reaction of Ga(C2H5)3 with HI to form Ga(C2H5)2I and C2H6 in the gas phase by ωB97X-D3(BJ) => Ga-I distance (new bond in the first product) 2.49 Å, Ga-I Mayer bond order (new bond in the first product) 1.05, Hirshfeld charge on the Ga in the first product 0.46 e, H-C distance (new bond in the second product) 1.10 Å, H-C Mayer bond order (new bond in the second product) 0.98
Ge–O hydrolysis of SiGe oxide by liquid water (cluster model: Ge(OH)3-OSiH3), associative pathway in pure water, 3 extra explicit H2O by ωB97M-V/C-PCM//B3LYP-D4 (remark: this method missed its lab check) => Gibbs energy of the reactant complex relative to the separated reactants (25 °C) 14.6 kJ/mol, Gibbs energy of the first transition state relative to the separated reactants (Ge-O forms, 25 °C) 25.6 kJ/mol, Gibbs energy of the first intermediate relative to the separated reactants (adduct, 25 °C) 28.7 kJ/mol, Gibbs energy of the second intermediate relative to the separated reactants (adduct, 25 °C) 55.4 kJ/mol, Gibbs energy of the third intermediate relative to the separated reactants (adduct, 25 °C) 40.9 kJ/mol, Gibbs energy of the product complex relative to the separated reactants (25 °C) 28.0 kJ/mol